CH3CH2OH* + F* -> CH3CH2O* + HF* on Ir (111) | RPBE//rev-vdW-DF2 (remark: not checked against measurements) | reaction energy with each species adsorbed separately: 0.15 eV